Calculated properties

Task: estimate the HISS + transition-state theory with r2SCAN prefactors result for the F dopant at the O site of amorphous In-Zn-O with cation ratio In:Zn = 1:5 (mean value over the sites) (remark: a learned potential made the glass; not checked against measurements; a lower hop is often missed; one hop doesn't show how mobile it is).
Answer: log₁₀ of the minimum-barrier F site-to-site hop rate (per s), charge +1, at 100 °C -9.6, log₁₀ of the minimum-barrier F site-to-site hop rate (per s), charge +1, at 250 °C -3.1 and log₁₀ of the minimum-barrier F site-to-site hop rate (per s), charge +1, at 400 °C 0.4